## CrTaS4 in P-6m2
r²SCAN results
D(E) averaged from about 0.2 eV below to about 0.2 eV above E_F: 0.398 states/eV per atom

## MoTaSe4 in P-6m2, under biaxial strain of -2.25% in the (0001) plane
LDA+SOC results
calculated band gap E_g: 0.0 eV